{"formula": "GeSH2", "sg": "Cm", "xc": "AFQMC", "cohesive energy (E_coh) [eV per atom]": 3.022}
{"formula": "NaTlS3", "sg": "Cm", "xc": "AFQMC", "cohesive energy (E_coh) [eV per atom]": 3.013}
{"formula": "CsH2P", "sg": "Amm2", "xc": "AFQMC", "cohesive energy (E_coh) [eV per atom]": 2.624}
{"formula": "Al4SeS3H4", "sg": "P1", "xc": "AFQMC", "cohesive energy (E_coh) [eV per atom]": 3.634}
{"formula": "LiMg2AlO4", "sg": "I-42m", "xc": "AFQMC", "cohesive energy (E_coh) [eV per atom]": 5.364}
{"formula": "AlSeCl", "sg": "P3m1", "xc": "AFQMC", "cohesive energy (E_coh) [eV per atom]": 3.927}
{"formula": "NaLiO2", "sg": "P63/mmc", "xc": "AFQMC", "cohesive energy (E_coh) [eV per atom]": 3.446}
{"formula": "AgI", "sg": "P-3m1", "xc": "AFQMC", "cohesive energy (E_coh) [eV per atom]": 2.471, "experimental value": "AgI (phase not stated): cohesive energy 108 kcal/mol"}
{"formula": "KF", "sg": "Fm-3m", "xc": "AFQMC", "cohesive energy (E_coh) [eV per atom]": 3.830, "experimental value": "cohesive energy 175.8 kcal/mol"}
{"formula": "LiAlS2", "sg": "I-42d", "xc": "AFQMC", "cohesive energy (E_coh) [eV per atom]": 4.345}
{"formula": "CuAuI2", "sg": "P-4m2", "xc": "AFQMC", "cohesive energy (E_coh) [eV per atom]": 2.590}
{"formula": "SnSe2", "sg": "R-3m", "xc": "AFQMC", "cohesive energy (E_coh) [eV per atom]": 3.297, "experimental value": "SnSe2 (P-3m1): cohesive energy 3.03 eV per atom (heats of formation)"}
{"formula": "KAuC2", "sg": "P4/mmm", "xc": "AFQMC", "cohesive energy (E_coh) [eV per atom]": 4.721}
{"formula": "InGaSeTe", "sg": "P1", "xc": "AFQMC", "cohesive energy (E_coh) [eV per atom]": 3.095}
{"formula": "CsKH2", "sg": "R3m", "xc": "AFQMC", "cohesive energy (E_coh) [eV per atom]": 1.808}
{"formula": "SrCaAuSb", "sg": "F-43m", "xc": "AFQMC", "cohesive energy (E_coh) [eV per atom]": 3.389}